{"compound": "triclinic C₆H₉CdCl₂N₃S", "space_group": "P1̄", "method": "r2SCAN+rVV10", "electrons per atom (filled shells, H 1s)": 0.6, "band centre from the valence band top (filled shells, H 1s) [eV]": -5.17, "electrons per atom (filled shells, S 3p)": 4.4, "band centre from the valence band top (filled shells, S 3p) [eV]": -1.44, "electrons per atom (filled shells, Cl 3p)": 5.7, "band centre from the valence band top (filled shells, Cl 3p) [eV]": -1.26}
{"compound": "hexagonal CaMg₂Zn₃", "space_group": "P6₃/mmc", "method": "r2SCAN", "electrons per atom (filled shells, Zn 3d)": 10, "band centre from the Fermi level (filled shells, Zn 3d) [eV]": -7.57}
{"compound": "BaRh2AsP", "space_group": "Cmcm", "method": "r2SCAN", "electrons per atom (filled shells, Ba 5p)": 6.0, "band centre from the Fermi level (filled shells, Ba 5p) [eV]": -14.23, "electrons per atom (filled shells, Rh 4d)": 8.3, "band centre from the Fermi level (filled shells, Rh 4d) [eV]": -3.61, "electrons per atom (filled shells, As 4s)": 1.7, "band centre from the Fermi level (filled shells, As 4s) [eV]": -11.88}
{"compound": "monoclinic TlNiAu₂O₆", "space_group": "C2/c", "method": "r2SCAN+U", "electrons per atom (filled shells, Tl 6s)": 0.9, "band centre from the valence band top (filled shells, Tl 6s) [eV]": -5.47, "electrons per atom (filled shells, Tl 6p)": 0.7, "band centre from the valence band top (filled shells, Tl 6p) [eV]": -3.83, "electrons per atom (filled shells, Ni 3d)": 8.1, "band centre from the valence band top (filled shells, Ni 3d) [eV]": -3.69}
{"compound": "tetragonal Cs₂KGdF₆", "space_group": "I4/m", "method": "r2SCAN", "electrons per atom (filled shells, Gd 4f)": 7.1, "band centre from the valence band top (filled shells, Gd 4f) [eV]": -0.63, "electrons per atom (filled shells, F 2p)": 5.7, "band centre from the valence band top (filled shells, F 2p) [eV]": -1.41}
{"compound": "triclinic C₁₀H₁₄B₂Cl₄N₂O₄Pd", "space_group": "P1̄", "method": "r2SCAN+rVV10", "electrons per atom (filled shells, B 2p)": 1.3, "band centre from the valence band top (filled shells, B 2p) [eV]": -5.50, "electrons per atom (filled shells, C 2p)": 2.8, "band centre from the valence band top (filled shells, C 2p) [eV]": -5.52, "electrons per atom (filled shells, O 2p)": 4.9, "band centre from the valence band top (filled shells, O 2p) [eV]": -4.56}
{"compound": "Na3Ce2NpTe6", "space_group": "C2/m", "method": "r2SCAN+rVV10", "electrons per atom (filled shells, Ce 5d)": 1.8, "electrons per atom (filled shells, Ce 4f)": 1.2, "band centre from the valence band top (filled shells, Ce 4f) [eV]": -0.17, "electrons per atom (filled shells, Np 6d)": 2.0, "electrons per atom (filled shells, Np 5f)": 4.2, "band centre from the valence band top (filled shells, Np 5f) [eV]": -0.83}
{"compound": "triclinic TlMo₂O₂Cl₇", "space_group": "P1̄", "method": "r2SCAN+U+rVV10", "electrons per atom (filled shells, O 2p)": 4.3, "band centre from the valence band top (filled shells, O 2p) [eV]": -4.04, "electrons per atom (filled shells, Cl 3p)": 5.4, "band centre from the valence band top (filled shells, Cl 3p) [eV]": -2.22}
{"compound": "YIrSi", "space_group": "P4/nmm", "method": "r2SCAN", "electrons per atom (filled shells, Y 4d)": 2.2, "band centre from the Fermi level (filled shells, Y 4d) [eV]": -2.30, "electrons per atom (filled shells, Ir 5d)": 8.0, "band centre from the Fermi level (filled shells, Ir 5d) [eV]": -3.64, "electrons per atom (filled shells, Si 3p)": 2.9, "band centre from the Fermi level (filled shells, Si 3p) [eV]": -3.78}
{"compound": "Cs6Pb2O5", "space_group": "P-1", "method": "r2SCAN+rVV10", "electrons per atom (filled shells, O 2p)": 5.2, "band centre from the valence band top (filled shells, O 2p) [eV]": -1.18}
{"compound": "monoclinic SrAu₄Ge₂", "space_group": "C2/m", "method": "r2SCAN", "electrons per atom (filled shells, Au 5d)": 9.7, "band centre from the Fermi level (filled shells, Au 5d) [eV]": -4.58, "electrons per atom (filled shells, Ge 4s)": 1.6, "band centre from the Fermi level (filled shells, Ge 4s) [eV]": -8.98, "electrons per atom (filled shells, Ge 4p)": 3.2, "band centre from the Fermi level (filled shells, Ge 4p) [eV]": -3.53}
{"compound": "tetragonal La₂Pt₃ZnAl₄", "space_group": "P4̄m2", "method": "r2SCAN", "electrons per atom (filled shells, La 5d)": 2.2, "band centre from the Fermi level (filled shells, La 5d) [eV]": -2.43, "electrons per atom (filled shells, La 4f)": 0.2, "band centre from the Fermi level (filled shells, La 4f) [eV]": -1.89, "electrons per atom (filled shells, Pt 5d)": 9.0, "band centre from the Fermi level (filled shells, Pt 5d) [eV]": -3.69}